First-principles data

Compound & Symmetry & System & Functional & Remark & Result \\
\hline
amorphous Ga-Zn oxide (Ga:Zn = 1:5) & - & Zn atom (neighbours O at 1.93, 1.93 and 1.94 Å; nearest metal Zn at 2.88 Å; 1.83 Å from the defect) at an O vacancy (charge +1; the missing O was bonded to 4 Zn; nearest metals Zn at 1.8 Å, Zn at 2.1 Å, Zn at 2.3 Å, Zn at 2.5 Å and Zn at 3.4 Å) & HSE06 on r2SCAN geometries & not checked against measurements; a learned potential made the glass; the isotropic part lacks core polarization; this form is never the stable one in HSE06 & a$_{iso}$(⁶⁷Zn) 96.0 MHz; smallest-magnitude principal component of the zinc-67 hyperfine interaction 88.0 MHz; ⁶⁷Zn hyperfine coupling A$_{yy}$ (intermediate-magnitude principal value) 91.0 MHz; largest-magnitude principal value of the ⁶⁷Zn hyperfine tensor 109 MHz \\
amorphous multicomponent oxide with In, Ga and Zn cations in a mole ratio of 5:1:3 & - & In atom (bonded to 5 O; 3.97 Å from the defect) at an O vacancy (charge +2; the missing O was bonded to 1 Ga and 2 Zn; nearest metals Zn at 2.4 Å, Ga at 2.5 Å, Zn at 2.7 Å, Zn at 3.0 Å and Zn at 3.4 Å) & r²SCAN & not checked against measurements; a learned potential made the glass; includes a lasting rearrangement of the glass; without the cell's charged background, about 0.2 eV higher per unit of positive charge; with the core hole its sign may differ & initial-state In 1s core-level binding energy shift relative to the In average in the defect-free film -0.03 eV; In 1s binding energy shift in the initial-state approximation, relative to the same atom without the defect -0.12 eV \\
gas-phase DEA pathway of Ru(C$_{2}$H$_{4}$)(CO)$_{2}$ with Ru(C$_{2}$H$_{4}$)(CO)⁻ as the ionic fragment and CO as the neutral fragment & - & - & PBE0-D3(BJ)//ωB97X-D3(BJ) & not checked against measurements & minimum energy thermochemically required for the reaction at 0 K 0.90 eV \\
gas-phase DEA reaction HfF$_{4}$(NH$_{3}$) + e⁻ → HfF$_{3}$(NH$_{3}$) + F⁻ & - & - & r2SCAN-D4//ωB97X-D3(BJ) & not checked against measurements & minimum energy thermochemically required for the reaction at 0 K 3.71 eV \\
pseudomorphic Os film on Cu(100) & - & - & rev-vdW-DF2 & the same calculation in r2SCAN+rVV10 missed its lab check on wetting & energy per atom to add ML 1, referenced to strain-free bulk metal (negative if wetting) 1.41 eV; energy change per atom on transferring metal from its unstrained bulk to monolayer 2 0.65 eV; energy change per atom on transferring metal from its unstrained bulk to monolayer 3 0.47 eV; areal energy cost of depositing the first monolayer from the bulk metal (negative if favorable) 3.48 J m-2; energy released per atom on forming the first monolayer from free gas-phase atoms (positive if exothermic) 7.30 eV; energy of the substrate-capped first monolayer relative to the uncapped overlayer, per film atom -0.31 eV \\
NiSi$_{2}$ & #225 & random distribution of interstitial nitrogen, N$_{defects}$/N$_{sites}$ = 2.9/100 & GGA-PBEsol & - & RMS atomic displacement from lattice sites 0.16 Å; largest principal strain against the perfect crystal at equal volume (in any cell, uncertain by up to 2 points) 1.2 %; average interstitial–Si coordination number 2.1; average interstitial–Ni coordination number 1 \\
bare TiN(100) versus amorphous SiO2 with 4.1 OH per nm² & - & initial uptake of tricarbonyl(trimethylenemethane)ruthenium after the inhibitor HCOOH (100 Pa; a full layer wherever it stays), precursor at 10 Pa & transition-state theory on optB88-vdW//r2SCAN+rVV10 (no better than guessing on published processes) & r2SCAN+rVV10 missed its lab check on sticking probabilities; first steps on ideal surfaces, not a film's selectivity; one patch of a glass that a learned potential made; the limits are for a further step that takes 1 s or no time; the reference surface relaxed to a lower form; the slab has a lower form; this approach missed its lab check on selectivity; uptake on SiO2 is rough; uptake on TiN(100) is rough & lower bound on log10 of the TiN(100):SiO$_{2}$ uptake-rate ratio at 150 °C -6.5; lower bound on log10 of the TiN(100):SiO$_{2}$ uptake-rate ratio at 250 °C -5.1; lower bound on log10 of the TiN(100):SiO$_{2}$ uptake-rate ratio at 350 °C -4.2; upper limit of lg(R_TiN(100)/R_SiO$_{2}$) at T = 150 °C 0.9; upper limit of lg(R_TiN(100)/R_SiO$_{2}$) at T = 250 °C 0.9; upper limit of lg(R_TiN(100)/R_SiO$_{2}$) at T = 350 °C 1.0 \\
*HCHO → *CH$_{2}$ + *O over Mo(111) & - & - & optB88-vdW//rev-vdW-DF2 & not checked against measurements & energy of reaction with all species adsorbed separately -0.95 eV \\
bare wurtzite ZnO(10-10) & - & ligand transfer O* + TiF4 → O-TiF3* + F*, which hands F to a top Zn atom (originally bonded to 3 O), 1.34 nm² cell & rev-vdW-DF2//r2SCAN+rVV10 & not checked against measurements & reactant adsorption energy before reaction (negative means binding) -1.85 eV \\
Cu & #225 & pair of substitutional chlorine atoms on the Cu sublattice, supercell, N$_{sites}$ = 108 & RPBE on rescaled r2SCAN geometries & the same calculation in r2SCAN missed its lab check on indium's pairs in Cu and Ag; the two sharing one site, which wasn't tried, may be lower; the interaction reaches far, so further shells and periodic images may matter & E$_{bind}$ for the most energetically favourable geometry found (positive if bound) 0.550 eV \\
reaction Ta((CH3)3CN)(N(CH3)2)(NH3)* → Ta((CH3)3CN)(NH3)* + N(CH3)2* on N-terminated ε-TaN(10-11) & - & - & RPBE//rev-vdW-DF2 & this method puts whole depositions too far uphill & energy of reaction with all species adsorbed separately 0.05 eV \\
Be-Hf co-doped wurtzite GaN with 12.5% Be and 12.5% Hf on the cation sites & - & 0 GPa, Ga$_{36}$Be$_{6}$Hf$_{6}$N$_{48}$ quasirandom supercell, single configuration & GGA-PBEsol & the same calculation in r2SCAN+rVV10 missed its lab check & in-plane optical dielectric constant (perpendicular to c) 6.14; ion-clamped dielectric constant parallel to c 6.41 \\
amorphous Ga2O3 & - & O atom (of a hydroxyl; neighbours Ga at 1.90 Å (which has 4 O), Ga at 2.15 Å (5 O); H at 0.970 Å; 0.97 Å from the defect) at interstitial H (charge +1; as a hydroxyl; nearest metals Ga at 2.4 Å, Ga at 2.6 Å, Ga at 2.6 Å, Ga at 3.1 Å and Ga at 3.4 Å) & r2SCAN ΔSCF & a learned potential made the glass; includes a lasting rearrangement of the glass; without the cell's charged background, about 0.2 eV higher per unit of positive charge & O 1s XPS binding energy shift vs. the mean over O atoms in the defect-free film 1.81 eV \\
Al(NMe2)3 adsorbed on Si0.5Ge0.5(100)-(2×1), with one H on each dimer atom & - & molecularly adsorbed at 0.82 per nm² & r2SCAN+rVV10 & one random arrangement of the alloy; at best metastable, as a reacted form is lower in r2SCAN+rVV10 & deformation energy of the surface 0.02 eV; distortion energy of the adsorbate, E$_{dist}$,ads 0.06 eV; interaction term of the adsorption energy, with adsorbate and surface in their deformed geometries -0.71 eV; ΔE$_{c}$,nl on adsorption (nonlocal dispersion term) -0.49 eV \\
elementary step N$_{2}$H$_{4}$(ad) → NH$_{2}$NH(ad) + H(ad) on acac-modified Rh(111) (ligand density 1.3 nm⁻²) & - & 1.57 nm² cell, acac: acetylacetonate & harmonic transition-state theory on optB88-vdW//rev-vdW-DF2 & the same calculation in rev-vdW-DF2 missed its lab check on clean surfaces' barriers; any barrier to entering the layer is left out & log10 of the probability of reaction per impinging gas molecule at 300 °C, provided the layer does not block it 0.0 \\
gaseous LaCl2(NMe2) & - & name: dichloro(dimethylamido)lanthanum & ωB97M-V//ωB97X-D3(BJ) & - & energy change on structural relaxation of the cation after vertical ionization -0.75 eV; energy of the relaxed anion relative to the anion at the neutral geometry -0.08 eV \\
t-phase ZrO$_{2}$ (P42/nmc) with 3.12% Sr (cation-site basis) and 1.56% compensating O vacancies (O-site basis) & - & film constrained in plane to the (111) net of the polar phase, biaxially strained by +1%, own lowest-energy orientation, alloy modeled by one Zr$_{31}$SrO$_{63}$ SQS & LDA & the same calculation in r2SCAN+rVV10 missed its lab check & average low-frequency dielectric constant at constant strain 44.5; zero-frequency out-of-plane permittivity, strain-clamped, with the fourfold axis roughly 55° from the film normal 34.5; smallest principal component of the clamped static dielectric tensor 22.1; intermediate principal clamped static permittivity ε^S 44.0; maximum principal value of the clamped static dielectric tensor (constant strain) 67.5 \\
Nb(CO)$_{2}$* dissociation to Nb(CO)* + CO* on NbSi$_{2}$(10$\bar{1}$2)-Si & - & - & rev-vdW-DF2 & this method missed its lab check; the barrier may be too low, as DFT didn't follow the whole path & transition-state energy relative to the adsorbed reactant 0.61 eV \\
pristine (100) surface of TiN & - & reaction MoCl5 → MoCl5* (between the inhibitors) at a full inhibitor layer of methanethiol (bound by MeSH → CH3S* + ½ H2; 6.2 per nm²), 1.78 nm² surface unit cell & r2SCAN+rVV10 & not checked against measurements; its electronic state is in doubt; the adsorbed precursor is ionized, so this holds only at about one per cell; the top may be a constrained point on the way into the layer & E$_{TS}$ − E$_{IS}$, with the adsorbed state as initial state (IS) 0.29 eV \\
polar o-phase (Pca21) HfO$_{2}$ (100) film with 6 layers of metal ions and vacuum on both sides & - & polar axis c, 1×2 cell, bare, doped with 2 Gd for Hf and 1 O vacancy per 51 Å² cell, dopants in the middle layers & r2SCAN+rVV10 & not checked against measurements; the doped film is only metastable; the k-mesh can miss a band edge; 4f levels left out & IE (higher-E$_{vac}$ face) 7.67 eV; ionisation potential referenced to the lower of the two faces' vacuum levels 7.23 eV; E$_{EA}$ on the high-vacuum-level side of the film 3.83 eV; electron affinity of the surface with the lower vacuum level 3.39 eV; calculated electronic band gap (counting any surface states) 3.8 eV \\
InGaZnO$_{4}$ (amorphous, quench rate = 270 K/ps) & - & Ga atom (bonded to 4 O; 3.93 Å from the defect) at interstitial H (charge +1; as a hydroxyl; nearest metals Zn at 2.3 Å, Zn at 2.4 Å, Ga at 2.5 Å, Ga at 2.8 Å and In at 3.2 Å) & LAK on r2SCAN geometries & such values missed their lab check; a learned potential made the glass & ⁷¹Ga C_Q -21.6 MHz \\
4H-SiC & #186 & C$_{\mathrm{i}}$–C$_{\mathrm{Si}}$ complex, 4H polytype, charge +2, Cs symmetry, local vibrational mode: the 3rd highest of 5 & HSE06 at r2SCAN's lattice & - & harmonic vibrational wavenumber 1171 cm^-1 \\
GaN & #186 & vacancy on the Ga sublattice near the core of the pure-screw threading dislocation with b = [0001], pure screw, b = [0001] along its own line, minimum-energy core found, single defect in a cell 10.4 Å long along the line & HSE06 on r2SCAN geometries & the same calculation in r2SCAN missed its lab check in Si & defect–dislocation interaction energy at E$_{F}$ = E$_{g}$/2 above the VBM, attraction counted as positive, charge +1 at the core and -1 in bulk 6.86 eV; segregation energy to the dislocation for charge state +1, sign chosen so that positive means attraction 7.88 eV; segregation energy to the dislocation for charge state 0, sign chosen so that positive means attraction 6.77 eV; segregation energy to the dislocation for charge state -1, sign chosen so that positive means attraction 6.13 eV \\
gas-phase dissociation AlMe2(vinyl)⁻ → AlMe2⁻ + C2H3 & - & - & ωB97M-V//ωB97X-D3(BJ) & not checked against measurements; the ion is at best metastable & ΔE of dissociation at 0 K 3.00 eV \\